| Compound | Space group | Case | Functional | Remark | Highest optical phonon frequency at Γ [cm^-1] |
|---|---|---|---|---|---|
| CdBe4S2Se3 | Imm2, no. 44 | +1.5% uniaxial deformation along [010] | r²SCAN | without LO-TO splitting | 592 |
| Be3Cd3Se2Te4 | P3m1, no. 156 | - | GGA-PBEsol | without LO-TO splitting | 520 |
| SrCa2LaNi | P4/mmm, no. 123 | - | GGA-PBEsol | without LO-TO splitting | 195 |
| La2Co4Ge3As | Amm2, no. 38 | - | r²SCAN | without LO-TO splitting | 272 |
| Al2Sn2Se3S | Fmm2 | - | GGA-PBEsol | without LO-TO splitting | 436 |
| ordered Sn0.2Ge0.4Si0.4 | R3m, no. 160 | - | r²SCAN | without LO-TO splitting | 392 |
| CeZn2GaAl | Imm2 | - | r²SCAN | without LO-TO splitting | 274 |
| RuCuIn | P4/nmm, no. 129 | - | PET-MAD-S 1.6 (machine-learned potential) | without LO-TO splitting | 256 |
| KZn2BO3Cl2 | R32, no. 155 | under biaxial strain of +1.5% in the (0001) plane, other dimensions fixed | PBE0 | without LO-TO splitting | 1255 |
| MgSc2CSn | P4/mmm, no. 123 | - | SevenNet-0 (machine-learned potential) | without LO-TO splitting | 416 |
| CdI2-type stannic selenide | - | +1.12% shear deformation between [11-20] and [0001] | rVV10 | doubtful: it relaxed to a cell whose proportions differ from the given one's by over 8%; without LO-TO splitting | 221 |
| La6IrO12 | R-3, no. 148 | +1.6% uniaxial deformation along [0001] | GGA-PBEsol | without LO-TO splitting | 649 |
| MoPt2-type VNi2 | - | +1% uniaxial deformation along [001] | HSE06 | without LO-TO splitting | 281 |
| WPtNi2 | I-4m2, no. 119 | - | PET-OMat-S (machine-learned potential) | without LO-TO splitting | 243 |
| wurtzite magnesium selenide | - | under biaxial strain of +1.5% in the (11-20) plane, other dimensions fixed | GGA-PBEsol | without LO-TO splitting | 279 |
| CaPbCdO2ICl | Cm | - | r²SCAN | without LO-TO splitting | 496 |